Simulation summary

| Compound | Symmetry | Case | Method | Remark | Result |
|---|---|---|---|---|---|
| CaCu5-type SrPt₅ | - | neutral Pt monovacancy (6-fold site), 36-atom supercell | r2SCAN | - | mean radial shift ⟨Δr⟩ of the defect's first neighbours (negative if inward) -0.030 angstrom; largest host-atom relaxation distance 0.122 angstrom |
| trigonal Ga₃PSb₂ | P3m1, #156 | neutral Ga monovacancy (next to 4 Sb), 24-atom supercell | PBEsol | - | mean radial shift ⟨Δr⟩ of the defect's first neighbours (negative if inward) -0.384 angstrom; largest host-atom relaxation distance 0.398 angstrom |
| monoclinic Ba₂LaCu₅S₆ | C2/m, #12 | neutral S monovacancy (3-fold site), 42-atom supercell | PBEsol | - | mean radial shift ⟨Δr⟩ of the defect's first neighbours (negative if inward) -0.498 angstrom; largest host-atom relaxation distance 1.962 angstrom |
| TiPd5Si | P4/mmm | neutral Ti-on-Pd antisite (12-fold site), 28-atom cell | r2SCAN | - | mean radial shift ⟨Δr⟩ of the defect's first neighbours (negative if inward) 0.006 angstrom; largest host-atom relaxation distance 0.066 angstrom |
| orthorhombic Li₂FeAlO₄ | Pmn2₁, #31 | neutral Li monovacancy, 32-atom supercell | PBEsol | - | mean radial shift ⟨Δr⟩ of the defect's first neighbours (negative if inward) 0.153 angstrom; largest host-atom relaxation distance 0.202 angstrom |
| trigonal Nb₁₀Si₆C | P-31m, #162 | neutral Nb monovacancy (site 3 of 3), 34-atom supercell | r2SCAN | doubtful: the result may have an error that comes from the set-up or the analysis | mean radial shift ⟨Δr⟩ of the defect's first neighbours (negative if inward) 0.083 angstrom |
| monoclinic Zr₂Ti₆Si₇Ge | Cm, #8 | neutral Ti monovacancy (site 4 of 5), 32-atom supercell | r2SCAN | - | mean radial shift ⟨Δr⟩ of the defect's first neighbours (negative if inward) -0.050 angstrom; largest host-atom relaxation distance 0.077 angstrom |
| WRu3Ge4 | R3 | neutral W vacancy, 32-atom cell | r2SCAN | - | mean radial shift ⟨Δr⟩ of the defect's first neighbours (negative if inward) -0.080 angstrom; largest host-atom relaxation distance 0.241 angstrom |
| monoclinic Fe₅Co₃B₄ | Cm, #8 | neutral B monovacancy (next to 2 B, 1 Co and 7 Fe), 36-atom supercell | r2SCAN | - | mean radial shift ⟨Δr⟩ of the defect's first neighbours (negative if inward) -0.016 angstrom; largest host-atom relaxation distance 0.061 angstrom |
| monoclinic SrPd₂S₄ | P2₁/m, #11 | neutral S on the Pd site (site 1 of 2), 28-atom supercell | r2SCAN | - | mean radial shift ⟨Δr⟩ of the defect's first neighbours (negative if inward) 0.102 angstrom; largest host-atom relaxation distance 0.144 angstrom |
| orthorhombic B₄P₃Sb | Amm2, #38 | neutral P monovacancy (site 1 of 2), 64-atom supercell | r2SCAN | - | mean radial shift ⟨Δr⟩ of the defect's first neighbours (negative if inward) -0.693 angstrom; largest host-atom relaxation distance 2.292 angstrom |
| monoclinic CsClF₂ | C2/m, #12 | neutral Cl monovacancy, 32-atom supercell | r2SCAN | - | mean radial shift ⟨Δr⟩ of the defect's first neighbours (negative if inward) 0.229 angstrom; largest host-atom relaxation distance 0.232 angstrom |
| hexagonal TaRu₃ | P6₃/mmc, #194 | neutral Ta monovacancy, 24-atom supercell | r2SCAN | - | mean radial shift ⟨Δr⟩ of the defect's first neighbours (negative if inward) -0.070 angstrom; largest host-atom relaxation distance 0.129 angstrom |
| ScHf5N6 | C2/m | neutral Sc-on-Hf antisite (site 1 of 3), 36-atom cell | r2SCAN | - | mean radial shift ⟨Δr⟩ of the defect's first neighbours (negative if inward) 0.005 angstrom; largest host-atom relaxation distance 0.020 angstrom |
| tetragonal La₂Zn₅Al₃ | P-4m2, #115 | neutral Al monovacancy (4-fold site), 40-atom supercell | r2SCAN | - | mean radial shift ⟨Δr⟩ of the defect's first neighbours (negative if inward) -0.335 angstrom; largest host-atom relaxation distance 0.339 angstrom |
| tetragonal GaAl₆As₇ | I-4m2, #119 | neutral Al on the As site (site 1 of 4), 28-atom supercell | r2SCAN | - | mean radial shift ⟨Δr⟩ of the defect's first neighbours (negative if inward) 0.087 angstrom; largest host-atom relaxation distance 0.126 angstrom |
| tetragonal WRu₂Ni | P4/mmm, #123 | neutral Ni monovacancy, 32-atom supercell | r2SCAN | - | mean radial shift ⟨Δr⟩ of the defect's first neighbours (negative if inward) -0.016 angstrom; largest host-atom relaxation distance 0.036 angstrom |
| cubic BaPt₄In | F-43m, #216 | neutral In on the Pt site, 24-atom supercell | PBEsol | - | mean radial shift ⟨Δr⟩ of the defect's first neighbours (negative if inward) 0.002 angstrom; largest host-atom relaxation distance 0.119 angstrom |
| Ni6AlTe2 | Cm | neutral Te vacancy (8-fold site), 36-atom cell | r2SCAN | - | mean radial shift ⟨Δr⟩ of the defect's first neighbours (negative if inward) -0.088 angstrom; largest host-atom relaxation distance 0.109 angstrom |
| TiNiSi | P-62m | neutral Ni vacancy, 27-atom cell | r2SCAN | - | mean radial shift ⟨Δr⟩ of the defect's first neighbours (negative if inward) -0.009 angstrom; largest host-atom relaxation distance 0.082 angstrom |
| orthorhombic Al₃P₂Sb | Imm2, #44 | neutral Sb on the P site, 54-atom supercell | r2SCAN | - | mean radial shift ⟨Δr⟩ of the defect's first neighbours (negative if inward) 0.191 angstrom; largest host-atom relaxation distance 0.209 angstrom |
| hexagonal Ba₄SrIn₆ | P-6m2, #187 | neutral In monovacancy (5-fold site), 33-atom supercell | r2SCAN | - | mean radial shift ⟨Δr⟩ of the defect's first neighbours (negative if inward) 0.100 angstrom; largest host-atom relaxation distance 0.184 angstrom |
| tetragonal WMoSi₂ | P4mm, #99 | neutral W on the Si site (next to 2 Mo, 8 Si and 4 W), 32-atom supercell | r2SCAN | - | mean radial shift ⟨Δr⟩ of the defect's first neighbours (negative if inward) 0.031 angstrom; largest host-atom relaxation distance 0.059 angstrom |
| MgZr3Pt2PdIn2 | Cm | neutral In-on-Zr antisite (13-fold site), 27-atom cell | r2SCAN | - | mean radial shift ⟨Δr⟩ of the defect's first neighbours (negative if inward) 0.003 angstrom; largest host-atom relaxation distance 0.231 angstrom |